When the isolated neutral Sn–Ta diatomic system (lowest potential curve found, separated-atom asymptote set to zero) is calculated with scalar-relativistic ωB97M-V (remark: not checked against measurements), the E_int at R = 0.4 Å is 8075.4 eV, the E_int at R = 0.45 Å is 5562.1 eV, the E_int at R = 0.5 Å is 3945.6 eV, the E_int at R = 0.6 Å is 2142.3 eV, the E_int at R = 0.7 Å is 1226.4 eV and the E_int at R = 0.8 Å is 720.6 eV.
When the isolated neutral Be–Cu diatomic system (lowest potential curve found, separated-atom asymptote set to zero) is calculated with scalar-relativistic PBE0 (remark: not checked against measurements), the E_int at R = 1.4 Å is 2.186 eV, the E_int at R = 1.5 Å is 0.806 eV, the E_int at R = 1.6 Å is -0.125 eV and the E_int at R = 1.8 Å is -1.108 eV.
When the isolated neutral Y–Cs diatomic system (lowest potential curve found, separated-atom asymptote set to zero) is calculated with scalar-relativistic ωB97M-V (remark: not checked against measurements), the E_int at R = 0.35 Å is 8308.7 eV, the E_int at R = 0.4 Å is 5696.1 eV, the E_int at R = 0.45 Å is 4083.2 eV, the E_int at R = 0.5 Å is 3037.7 eV, the E_int at R = 0.6 Å is 1762.7 eV and the E_int at R = 0.7 Å is 1038.5 eV.
When the isolated neutral As–Sn diatomic system (lowest potential curve found, separated-atom asymptote set to zero) is calculated with scalar-relativistic LDA (remark: not checked against measurements), the E_int at R = 1.3 Å is 44.87 eV, the E_int at R = 1.4 Å is 28.11 eV, the E_int at R = 1.5 Å is 16.99 eV, the E_int at R = 1.6 Å is 9.522 eV, the E_int at R = 1.8 Å is 1.170 eV and the E_int at R = 2 Å is -2.329 eV.
When the isolated neutral Ti–Ag diatomic system (lowest potential curve found, separated-atom asymptote set to zero) is calculated with scalar-relativistic ωB97M-V (remark: not checked against measurements), the E_int at R = 0.25 Å is 10600.5 eV, the E_int at R = 0.3 Å is 6946.9 eV, the E_int at R = 0.35 Å is 4665.7 eV, the E_int at R = 0.4 Å is 3265.0 eV, the E_int at R = 0.45 Å is 2354.6 eV and the E_int at R = 0.5 Å is 1743.3 eV.
We ran scalar-relativistic CCSD(T) on an isolated pair of neutral Ca and In atoms (lowest electronic state found, relative to the separate atoms) (remark: not checked against measurements) and found that its E_int at R = 0.3 Å is 6708.1 eV, its E_int at R = 0.35 Å is 4519.4 eV, its E_int at R = 0.4 Å is 3173.5 eV, its E_int at R = 0.45 Å is 2303.2 eV, its E_int at R = 0.5 Å is 1719.5 eV and its E_int at R = 0.6 Å is 1002.6 eV.
We ran scalar-relativistic Hartree-Fock on the isolated neutral V–Zr diatomic system (lowest potential curve found, separated-atom asymptote set to zero) (remark: not checked against measurements) and found that its E_int at R = 1.2 Å is 46.87 eV, its E_int at R = 1.3 Å is 30.28 eV, its E_int at R = 1.4 Å is 19.66 eV, its E_int at R = 1.5 Å is 13.15 eV, its E_int at R = 1.6 Å is 9.082 eV and its E_int at R = 1.8 Å is 4.653 eV.
We ran scalar-relativistic LDA on an isolated pair of neutral Zn and Ag atoms (lowest electronic state found, relative to the separate atoms) (remark: not checked against measurements) and found that its E_int at R = 0.7 Å is 633.6 eV, its E_int at R = 0.8 Å is 384.7 eV, its E_int at R = 0.9 Å is 241.6 eV, its E_int at R = 1 Å is 153.8 eV, its E_int at R = 1.1 Å is 98.02 eV and its E_int at R = 1.2 Å is 61.58 eV.
We ran scalar-relativistic LDA on the isolated neutral K–Mn diatomic system (lowest potential curve found, separated-atom asymptote set to zero) (remark: not checked against measurements) and found that its E_int at R = 3 Å is -0.551 eV and its E_int at R = 3.25 Å is -0.627 eV.
We ran scalar-relativistic r2SCAN on the isolated neutral Cr–Sb diatomic system (lowest potential curve found, separated-atom asymptote set to zero) (remark: not checked against measurements) and found that its E_int at R = 1.3 Å is 47.60 eV, its E_int at R = 1.4 Å is 31.22 eV, its E_int at R = 1.5 Å is 20.38 eV, its E_int at R = 1.6 Å is 13.14 eV, its E_int at R = 1.8 Å is 4.545 eV and its E_int at R = 2 Å is 0.638 eV.
We ran scalar-relativistic MP2 on the isolated neutral He–Ni diatomic system (lowest potential curve found, separated-atom asymptote set to zero) (remark: not checked against measurements) and found that its E_int at R = 0.05 Å is 11065.9 eV, its E_int at R = 0.07 Å is 6963.2 eV, its E_int at R = 0.1 Å is 4096.1 eV, its E_int at R = 0.125 Å is 2874.2 eV, its E_int at R = 0.15 Å is 2114.4 eV and its E_int at R = 0.2 Å is 1234.9 eV.
When the isolated neutral Mn–Sb diatomic system (lowest potential curve found, separated-atom asymptote set to zero) is calculated with scalar-relativistic r2SCAN (remark: not checked against measurements), the E_int at R = 2.2 Å is -0.968 eV and the E_int at R = 2.4 Å is -1.410 eV.
When an isolated pair of neutral Al and In atoms (lowest electronic state found, relative to the separate atoms) is calculated with scalar-relativistic r2SCAN (remark: not checked against measurements), the E_int at R = 0.5 Å is 1201.0 eV, the E_int at R = 0.6 Å is 692.8 eV, the E_int at R = 0.7 Å is 429.2 eV, the E_int at R = 0.8 Å is 273.9 eV, the E_int at R = 0.9 Å is 170.2 eV and the E_int at R = 1 Å is 106.7 eV.
We ran scalar-relativistic MP2 on the isolated neutral He–Be diatomic system (lowest potential curve found, separated-atom asymptote set to zero) (remark: not checked against measurements) and found that its E_int at R = 2 Å is 0.565 eV, its E_int at R = 2.2 Å is 0.355 eV, its E_int at R = 2.4 Å is 0.216 eV, its E_int at R = 2.6 Å is 0.128 eV, its E_int at R = 2.8 Å is 0.074 eV and its E_int at R = 3 Å is 0.041 eV.
When the isolated neutral Ti–V diatomic system (lowest potential curve found, separated-atom asymptote set to zero) is calculated with scalar-relativistic ωB97M-V (remark: not checked against measurements), the E_int at R = 0.5 Å is 968.9 eV, the E_int at R = 0.6 Å is 531.5 eV, the E_int at R = 0.7 Å is 285.3 eV, the E_int at R = 0.8 Å is 162.8 eV, the E_int at R = 0.9 Å is 97.70 eV and the E_int at R = 1 Å is 58.00 eV.
We ran scalar-relativistic PBE0 on the isolated neutral Se–Nb diatomic system (lowest potential curve found, separated-atom asymptote set to zero) (remark: not checked against measurements) and found that its E_int at R = 0.3 Å is 8798.4 eV, its E_int at R = 0.35 Å is 5900.9 eV, its E_int at R = 0.4 Å is 4091.4 eV, its E_int at R = 0.45 Å is 2959.3 eV, its E_int at R = 0.5 Å is 2172.8 eV and its E_int at R = 0.6 Å is 1149.8 eV.
We ran scalar-relativistic PBE0 on an isolated pair of neutral Y and Tc atoms (lowest electronic state found, relative to the separate atoms) (remark: not checked against measurements) and found that its E_int at R = 0.3 Å is 10140.9 eV, its E_int at R = 0.35 Å is 6848.0 eV, its E_int at R = 0.4 Å is 4876.4 eV, its E_int at R = 0.45 Å is 3437.6 eV, its E_int at R = 0.5 Å is 2460.4 eV and its E_int at R = 0.6 Å is 1368.9 eV.
When the isolated neutral H–Ne diatomic system (lowest potential curve found, separated-atom asymptote set to zero) is calculated with scalar-relativistic PBE0 (remark: not checked against measurements), the E_int at R = 1.2 Å is 1.913 eV, the E_int at R = 1.3 Å is 1.423 eV, the E_int at R = 1.4 Å is 1.052 eV, the E_int at R = 1.5 Å is 0.774 eV, the E_int at R = 1.6 Å is 0.567 eV and the E_int at R = 1.8 Å is 0.299 eV.
When a system of two uncharged Sn atoms in free space (lowest potential curve found, separated-atom asymptote set to zero) is calculated with scalar-relativistic LDA (remark: not checked against measurements), the E_int at R = 0.35 Å is 9257.1 eV, the E_int at R = 0.4 Å is 6439.3 eV, the E_int at R = 0.45 Å is 4679.5 eV, the E_int at R = 0.5 Å is 3479.3 eV, the E_int at R = 0.6 Å is 1973.5 eV and the E_int at R = 0.7 Å is 1143.4 eV.
We ran scalar-relativistic r2SCAN on the isolated neutral Ti–Ni diatomic system (lowest potential curve found, separated-atom asymptote set to zero) (remark: not checked against measurements; r2SCAN's free Ti atom has a configuration that isn't the lowest in CCSD(T)) and found that its E_int at R = 1.4 Å is 4.312 eV, its E_int at R = 1.5 Å is 1.232 eV, its E_int at R = 1.6 Å is -0.533 eV and its E_int at R = 1.8 Å is -2.080 eV.
We ran scalar-relativistic r2SCAN on an isolated pair of neutral Ne and Al atoms (lowest electronic state found, relative to the separate atoms) (remark: not checked against measurements) and found that its E_int at R = 1.5 Å is 3.349 eV, its E_int at R = 1.6 Å is 2.361 eV, its E_int at R = 1.8 Å is 1.267 eV, its E_int at R = 2 Å is 0.717 eV, its E_int at R = 2.2 Å is 0.406 eV and its E_int at R = 2.4 Å is 0.222 eV.
When the isolated neutral Co–Ag diatomic system (lowest potential curve found, separated-atom asymptote set to zero) is calculated with scalar-relativistic CCSD(T) (remark: not checked against measurements), the E_int at R = 1.5 Å is 14.37 eV, the E_int at R = 1.6 Å is 8.891 eV, the E_int at R = 1.8 Å is 2.664 eV, the E_int at R = 2 Å is 0.091 eV and the E_int at R = 2.2 Å is -0.874 eV.
When an isolated pair of neutral Al and Pt atoms (lowest electronic state found, relative to the separate atoms) is calculated with scalar-relativistic ωB97M-V (remark: not checked against measurements), the E_int at R = 0.6 Å is 814.0 eV, the E_int at R = 0.7 Å is 480.4 eV and the E_int at R = 0.8 Å is 295.2 eV.
When an isolated pair of neutral Mg and Pt atoms (lowest electronic state found, relative to the separate atoms) is calculated with scalar-relativistic Hartree-Fock (remark: not checked against measurements), the E_int at R = 0.6 Å is 764.0 eV, the E_int at R = 0.7 Å is 451.6 eV and the E_int at R = 0.8 Å is 278.0 eV.
We ran scalar-relativistic Hartree-Fock on the isolated neutral Ca–Kr diatomic system (lowest potential curve found, separated-atom asymptote set to zero) (remark: not checked against measurements) and found that its E_int at R = 0.25 Å is 7871.8 eV, its E_int at R = 0.3 Å is 5147.4 eV, its E_int at R = 0.35 Å is 3573.1 eV, its E_int at R = 0.4 Å is 2562.6 eV, its E_int at R = 0.45 Å is 1809.1 eV and its E_int at R = 0.5 Å is 1312.3 eV.
When an isolated pair of neutral S and Ca atoms (lowest electronic state found, relative to the separate atoms) is calculated with scalar-relativistic r2SCAN (remark: not checked against measurements), the E_int at R = 0.45 Å is 995.1 eV, the E_int at R = 0.5 Å is 748.3 eV, the E_int at R = 0.6 Å is 456.3 eV, the E_int at R = 0.7 Å is 299.4 eV, the E_int at R = 0.8 Å is 198.0 eV and the E_int at R = 0.9 Å is 126.8 eV.
We ran scalar-relativistic Hartree-Fock on an isolated pair of neutral O and Kr atoms (lowest electronic state found, relative to the separate atoms) (remark: not checked against measurements) and found that its E_int at R = 1.6 Å is 4.482 eV, its E_int at R = 1.8 Å is 3.719 eV, its E_int at R = 2 Å is 2.138 eV, its E_int at R = 2.2 Å is 1.139 eV, its E_int at R = 2.4 Å is 0.590 eV and its E_int at R = 2.6 Å is 0.299 eV.
We ran scalar-relativistic CCSD(T) on the isolated neutral Lu–Os diatomic system (lowest potential curve found, separated-atom asymptote set to zero) (remark: not checked against measurements) and found that its E_int at R = 0.8 Å is 769.0 eV, its E_int at R = 0.9 Å is 443.3 eV and its E_int at R = 1 Å is 260.6 eV.
When the isolated neutral Rh–Xe diatomic system (lowest potential curve found, separated-atom asymptote set to zero) is calculated with scalar-relativistic Hartree-Fock (remark: not checked against measurements), the E_int at R = 0.8 Å is 687.6 eV, the E_int at R = 0.9 Å is 439.5 eV, the E_int at R = 1 Å is 285.8 eV, the E_int at R = 1.1 Å is 184.5 eV, the E_int at R = 1.2 Å is 120.0 eV and the E_int at R = 1.3 Å is 79.22 eV.
When an isolated pair of neutral Br and Hf atoms (lowest electronic state found, relative to the separate atoms) is calculated with scalar-relativistic CCSD(T) (remark: not checked against measurements; lacks spin-orbit coupling, which matters here), the E_int at R = 1.1 Å is 131.3 eV, the E_int at R = 1.2 Å is 86.23 eV, the E_int at R = 1.3 Å is 56.99 eV, the E_int at R = 1.4 Å is 36.69 eV, the E_int at R = 1.5 Å is 23.08 eV and the E_int at R = 1.6 Å is 13.82 eV.
When the isolated neutral Ne–Sn diatomic system (lowest potential curve found, separated-atom asymptote set to zero) is calculated with scalar-relativistic MP2 (remark: not checked against measurements), the E_int at R = 0.2 Å is 9132.1 eV, the E_int at R = 0.25 Å is 5617.5 eV, the E_int at R = 0.3 Å is 3699.9 eV, the E_int at R = 0.35 Å is 2581.1 eV, the E_int at R = 0.4 Å is 1857.5 eV and the E_int at R = 0.45 Å is 1347.9 eV.
When an isolated pair of neutral C and I atoms (lowest electronic state found, relative to the separate atoms) is calculated with scalar-relativistic LDA (remark: not checked against measurements), the E_int at R = 1.1 Å is 38.97 eV, the E_int at R = 1.2 Å is 22.90 eV, the E_int at R = 1.3 Å is 12.36 eV, the E_int at R = 1.4 Å is 5.600 eV, the E_int at R = 1.5 Å is 1.347 eV and the E_int at R = 1.6 Å is -1.261 eV.